Simulation summary

Task: estimate the r2SCAN meta-GGA result for the (112̄0) face of Hf-Zr-Mn-Al compound HfZr₂Mn₈Al (P3m1).
Answer: surface formation energy 1.84 J/m^2

Q: What does r2SCAN meta-GGA give for the (221) face of K-Mg-Au compound KMg₂Au₃ (Cmcm) (remark: perhaps lowered by a distortion)?
A: The surface formation energy is 0.58 J/m^2.

Q: What does r2SCAN meta-GGA give for the (111) face of La-Pd-Cu compound La₄Pd₃Cu (Pmm2)?
A: The surface formation energy is 0.86 J/m^2.

Q: What does r2SCAN meta-GGA give for the (111) face of Nb-Rh-Ga compound Nb₇RhGa₂₄ (P4/mmm)?
A: The surface formation energy is 1.11 J/m^2.